At the rev-vdW-DF2 level, IrF5 adsorbed on the Ir (111) facet shows a shortest Ir-Ir bond length at the adsorbate/surface interface of 2.60 Å, a shortest F-Ir distance (adsorbate F, surface Ir) of 2.18 Å and a longest intra-adsorbate Ir-F bond length of 2.02 Å.